Within Boltzmann equation in PET-MAD, on a structure that the potential relaxed and DFT didn't, LaThN2I (No. 107) (temperature: 300) is found to have an off-diagonal share of the lattice thermal conductivity at 300 K in an MLIP-based BTE calculation of 2 %, a τ_4ph⁻¹/τ_tot⁻¹ for heat-carrying phonons at T = 300 K (machine-learned potential, Boltzmann equation) of 18 % and a Λ50 at 300 K (phonon BTE, MLIP) of 16.9 nm. Nb3S4 (P63/m) was studied in r2SCAN+rVV10, where its density equals 5.01 g/cm3, its E_hull (compound itself excluded from the hull) equals -10 meV/atom, its E_coh equals 5.97 eV atom⁻¹ and its DOS at EF equals 0.46 per eV per atom. Mg4Cd2In2Te (P-3m1) was studied in r2SCAN meta-GGA, where its density equals 5.02 g/cm3, its E_hull (compound itself excluded from the hull) equals 277 meV/atom, its E_coh equals 1.83 eV atom⁻¹ and its DOS at EF equals 0.38 per eV per atom. Within DFT (PBEsol), YCuSi (P63/mmc) is found to have a ρel-ph (T = 300 K, lowest-resistivity direction) of 30.51 micro-ohm cm, a ratio of the largest to the smallest principal resistivity of 2.56, a Ziman resistivity ρe-ph at T = 77 K of 5.45 micro-ohm cm, a phonon-limited temperature coefficient of resistivity α (300 K) of 0.37 % per K, a Drude scattering time τ at 300 K of 12.7 fs and a Drude plasma frequency ωp from PBEsol of 3.17 eV. Within r2SCAN meta-GGA, intermetallic Nb2CoGa8 (No. 123) is found to have a current spin polarization P (majority minus minority) of 0.0 %. Within isotropic Eliashberg theory in PBEsol, D019 MgCd3 is found to have an isotropic Migdal–Eliashberg critical temperature of 0.0 K. As measured, it has a superconducting temperature of 0.185 K (DO_19). Within r2SCAN, of the electrons alone, at long wavelengths, silver lead bromide (AgPbBr3) (No. 161) is found to have a refractive index anisotropy (Δn) of 0.025 and a n of 2.204. PbLuCuSe2S (No. 62) was studied in r2SCAN meta-GGA, where its density equals 7.62 g/cm3, its E_hull (compound itself excluded from the hull) equals 24 meV/atom and its E_coh equals 4.35 eV atom⁻¹. tellurantimony (antimony telluride) was studied in vdW-DF3-opt2, where its formation energy from the elements equals -0.12 eV atom⁻¹. As measured, it has a formation enthalpy of -56.5 kJ/mol (rhombohedral, 298 K). GeSb2Se4 (No. 166) was studied in HSE06 hybrid DFT, where its theoretical energy gap equals 0.52 eV. Within r2SCANh, LiAlSiS4 (No. 16) is found to have a V/N of 20.5 Å³ per atom. Within r2SCAN meta-GGA, Rb3Nb2V3O14 (P31m) is found to have a net spin moment of 0.00 μ_B/atom.